At the DFT-LDA level, the (010) surface of Si2N2O [Cmc21] (5.5 Å film) (remark: doubtful: it includes the strain energy of another functional's geometry) shows a surface energy of 2.31 J/m2. At the GGA-PBE level, the InBP₂ (11-20) surface [P3m1] (3.7 Å film) shows a calculated band gap of 0.91 eV. At the r²SCAN level, a neutral yttrium antisite on the gallium site (Y(Ga)) in GaScYN₃ [P3m1] (24-atom cell, from the pure elements) shows a defect formation energy of -2.56 eV. According to DFT-LDA, MoSeTe [P63mc] has an energy of formation of -0.51 eV/atom.